Q: What does transition-state theory on r2SCAN+rVV10 give for the reaction C2H5S2* → C2H4S + S* + H* at a full inhibitor layer of 1,2-ethanedithiol (bound by ethanedithiol + NH2* → C2H5S2* + NH3; 3.4 per nm²) on a-Si3N4 with 4.3 NH2/nm² and 4.3 NH/nm² (cell footprint 1.16 nm²) (remark: this method missed its lab check on layers' densities and losses; its edge-sharing tetrahedra may be unusually reactive; one patch of a glass that a learned potential made; other bonds change too; the reference surface relaxed to a lower form; the slab has a lower form)?
A: The common logarithm of k_des in s⁻¹ for the volatile product at 250 °C is 11.1.

Q: What does transition-state theory on ωB97M-V//r2SCAN+rVV10 give for the reaction O-H* + SiH4 → O-SiH3* + H2 on methylated amorphous SiO2 with 2.8 × 10¹⁴ Si-CH3/cm² and 1.4 × 10¹⁴ OH/cm² (SiOCH model) (supercell area 1.45 nm², p_gas = 10 Pa) (remark: not checked against measurements; one patch of a glass that a learned potential made; the slab may have a lower form)?
A: The common logarithm of k_des in s⁻¹ for the volatile product at 250 °C is 12.2.

Q: What does transition-state theory on r2SCAN+rVV10 give for the reaction O-H* + MoO2Cl2 → O-MoO2Cl* + HCl at a full inhibitor layer of (dimethylamino)trimethylsilane (bound by SiMe3(NMe2) + H* → SiC3H9* + C2H7N; 2.5 per nm²), less one molecule per cell, on amorphous HfO2 with 6.7 OH per nm² (1.19 nm² cell, gas at 10 Pa) (remark: not checked against measurements; one patch of a glass that a learned potential made; with estimated vibrations)?
A: The common logarithm of k_des in s⁻¹ for the volatile product at 400 °C is 13.1 and the base-10 logarithm of the reactive sticking coefficient, 400 °C is -0.1.

Task: estimate the transition-state theory on r2SCAN+rVV10 result for the reaction C3H7O* + H2 → iPrOH + H* at a full inhibitor layer of isopropanol (bound by iPrOH + OH* → C3H7O* + H2O; 3.6 per nm²) on amorphous Al2O3 with 7.2 OH/nm² (supercell area 1.11 nm², p_gas = 10 Pa) (remark: this method missed its lab check on layers' densities and losses; one patch of a glass that a learned potential made; the slab has a lower form).
Answer: common logarithm of k_des in s⁻¹ for the volatile product at 250 °C 9.8 and base-10 logarithm of the reactive sticking coefficient, 250 °C -21.0